Computed values

AgScMnCl6 (space group P312), on the lattice of KScMnCl6 by r²SCAN -> largest on-site spin moment 4.601 μB
Rb2NiBr5 (space group I4mm) by HSE -> largest on-site spin moment 1.146 μB
BaCuAuF6 (space group C2) by WC (remark: doubtful: the run may have ended in a false, metastable or unconverged electronic or spin state) -> largest on-site spin moment 0.000 μB
CaF6Mn (space group R-3), +1.5% biaxial strain in the (0001) plane by WC -> largest on-site spin moment 2.649 μB
Cs2F5Mo (space group P4/mmm), +1.5% biaxial strain in the (001) plane by GGA-PBEsol (remark: not the ground state) -> largest on-site spin moment 1.871 μB, energy difference ΔE with respect to the unstrained lattice 1.113 meV atom⁻¹, average in-plane normal stress (+ tensile, − compressive) 0.511 GPa
FeGaLa2O6 (space group R-3) by PBEsol+U (remark: not the ground state) -> largest on-site spin moment 4.154 μB
HfV2O4 (space group I41/amd) by TASK -> largest on-site spin moment 2.534 μB
GaPrSe2 (space group Pm) by HSE -> largest on-site spin moment 1.915 μB
AgGaMn2Te4 (space group I-42m), on the lattice of AgZn2GaTe4 by r²SCAN -> largest on-site spin moment 4.491 μB
Fe2OS3Zn2 (space group C222) by HISS -> largest on-site spin moment 3.547 μB
F6MoNaTl2 (space group Fm-3m), +2% biaxial strain in the (111) plane by EV93 -> largest on-site spin moment 2.608 μB
NbSc2Si2V (space group P-4m2) by r2SCAN+D3(BJ) (remark: doubtful) -> largest on-site spin moment 0.322 μB
MgMn2Se2Te (space group Imm2), on the lattice of MgZn2Se2Te by HSE -> largest on-site spin moment 4.539 μB
CaMnSn (space group P4/nmm) by optPBE-vdW -> largest on-site spin moment 3.575 μB
NaMnCl3 (space group R-3), +3% biaxial strain in the (11-20) plane by HSE -> largest on-site spin moment 4.628 μB, energy difference ΔE with respect to the unstrained lattice 5.617 meV atom⁻¹, average in-plane normal stress (+ tensile, − compressive) 1.212 GPa
Mn3Mg2STe4 (space group R3m) by r2SCANh (remark: not the ground state) -> largest on-site spin moment 4.658 μB
Na2MnSnS4 (space group I-4) by GGA-PBEsol (remark: doubtful: it relaxed to a cell whose proportions differ from the given one's by over 8%) -> largest on-site spin moment 4.037 μB
YCrF6 (space group R-3) by r2SCAN50 -> largest on-site spin moment 2.609 μB
manganese(II) oxide (MnO) (space group P6_3mc), on the lattice of CdO by HISS -> largest on-site spin moment 4.467 μB [measured: unstrained MnO (Fm-3m): ordered moment = 4.79 μB (for Mn)]
HI2Nd (space group P6_3/mmc) by r2SCAN+D3(BJ) (remark: doubtful: the cells may be in different spin or electronic states, so their differences needn't come from the stated change) -> largest on-site spin moment 2.937 μB
erbium orthovanadate (ErVO4) (space group I4_1/a) by HSE -> largest on-site spin moment 2.958 μB
F2Fe2OPb2S2 (space group I4/mmm), -3% biaxial strain in the (001) plane by HISS -> largest on-site spin moment 3.450 μB, energy difference ΔE with respect to the unstrained lattice 19.66 meV atom⁻¹, average in-plane normal stress (+ tensile, − compressive) -6.520 GPa
AgC4N4Ni (space group Cmcm) by DFT-LDA -> largest on-site spin moment 0.000 μB
Li3O4U (space group I4/mmm), +1% uniaxial strain along [100] by OFR2 -> largest on-site spin moment 1.050 μB, energy difference ΔE with respect to the unstrained lattice 0.391 meV atom⁻¹, σ_uniaxial (tensile > 0) 2.088 GPa
BaSrCrTaO6 (space group F-43m), at 4 GPa by mTASK (remark: not the ground state) -> largest on-site spin moment 3.007 μB
vanadium disulfide (VS2) (space group R3m), -2.4% uniaxial strain along [1-100] by HISS -> largest on-site spin moment 1.109 μB
KCoO2 (space group P4/nmm), -2% biaxial strain in the (001) plane by B3LYP (remark: not the ground state) -> largest on-site spin moment 2.883 μB, energy difference ΔE with respect to the unstrained lattice 6.662 meV atom⁻¹, average in-plane normal stress (+ tensile, − compressive) -3.633 GPa
Rb2V2Br5Cl (space group Amm2) by HISS (remark: not the ground state) -> largest on-site spin moment 2.665 μB
CaCl6Mn (space group C2) by LDA+U -> largest on-site spin moment 3.293 μB
Ba2FeO6Sc (space group Fm-3m) by LDA (VWN)+U (remark: not the ground state) -> largest on-site spin moment 2.694 μB
GeLiNiSc (space group F-43m), on the lattice of LiScNiSi by mBEEF -> largest on-site spin moment 0.000 μB
orthorhombic copper germanate, -1.5% uniaxial strain along [010], other dimensions held by LDA+U (remark: not the ground state) -> largest on-site spin moment 0.726 μB